Formula, Symmetry, Theory, Energy of formation [eV per atom]
Ir3PtSi4, P4/mmm, r²SCAN, -0.24